Within r²SCAN+rVV10, CuC₃NH₄I (P-1, no. 2) is found to have a hole eff. mass (15° from a) of 1.9 m_e, a hole effective mass at 13° from the b axis of 4.1 m_e and a m_h* (5° from c*) of 24 m_e.
LaCo2Si (P63/mmc) was studied in r²SCAN, where its DOS at E_F equals 0.80 per eV per atom.
Within r²SCAN, Mg₈Pd₂Pt (Immm, no. 71) is found to have a formation enthalpy of -0.49 eV atom⁻¹.
C₁₆H₁₂Cl₄CuN₂O₅ (P-1, no. 2) was studied in r²SCAN+rVV10, where its distance between the nearest copper and oxygen atoms equals 1.95 Å.
Within r²SCAN, Lu3TlC (Pm-3m) is found to have a normalized first moment of the occupied Tl 6p projected density of states about E_F of -1.60 eV, an electron occupation of the 2p subshell per carbon atom of 3.4 and a normalized first moment of the occupied C 2p projected density of states about E_F of -2.43 eV.
Ag8BiSe6 (R-3) was studied in r²SCAN, where its real dielectric function ε_1(633 nm) equals 15 and its imaginary relative permittivity (2nk) at 633 nm equals 6.2.
Within r²SCAN shifted to the HSE06 gap, LaTiO₂N (lanthanum titanium oxynitride) (P2₁, no. 4) is found to have a refractive index at 589 nm in a direction 7° from the a axis of 2.62, a b-axis refractive index at 589 nm of 2.74 and a refractive index at 589 nm for light polarized nearly perpendicular to the ab plane of 2.90.
Within r²SCAN + spin-orbit coupling, CrMnPt2 (Pmmm) is found to have a magnetic anisotropy energy density of 0.32 MJ/m³ and a magnetic anisotropy ΔE of 0.057 meV per magnetic atom.
Ag₂BaO₄Si (I222, no. 23) was studied in r²SCAN, where its formation enthalpy equals -2.02 eV atom⁻¹.
B₄F₂Gd₄O₁₁ (C2/c, no. 15) was studied in r²SCAN, where its magnetization M equals 0.00 μB/atom.
Within r²SCAN+rVV10, IrTe7Cl7 (P-1) is found to have an electron occupation of the 3p subshell per chlorine atom of 5.4 and a normalized first moment of the occupied Cl 3p projected density of states about the VBM of -2.67 eV.
Within r²SCAN, MnRh4CuIn2 (P4/mmm) is found to have a DOS at E_F of 0.57 per eV per atom.
Within r²SCAN+rVV10, Ca₂MnSb₂ (Cmc2₁, no. 36) is found to have an electron occupation of the 3d subshell per manganese atom of 5.5, a normalized first moment of the occupied Mn 3d projected density of states about the VBM of -3.16 eV, an electron occupation of the 5s subshell per antimony atom of 1.8, a normalized first moment of the occupied Sb 5s projected density of states about the VBM of -8.79 eV, an electron occupation of the 5p subshell per antimony atom of 4.8 and a normalized first moment of the occupied Sb 5p projected density of states about the VBM of -1.81 eV.
D023 Ag₃Mg (I4/mmm, no. 139) was studied in r²SCAN, where its ρ × λ (worst axis) equals 16.0 ×10⁻¹⁶ Ω m².
Within r²SCAN, CoLaN₃ (C2/m, no. 12) is found to have a m*_DOS (electrons) of 5.1 m_e, an effective conduction band density of states (300 K) of 2.9e+20 cm⁻³, an energy separation to the next conduction band of 0.07 eV, a hole eff. mass of 3.1 m_e, a hole DOS mass m_dh of 9.6 m_e and a valence band effective density of states N_v at 300 K of 7.5e+20 cm⁻³.
Within r²SCAN, Ni₂SiY₂ (C2/c, no. 15) is found to have a CIELAB lightness of 76, a CIELAB a* (+ red, − green) of 4, a b* coordinate in CIELAB colour space of 1 and a CIELAB chroma C* of 4.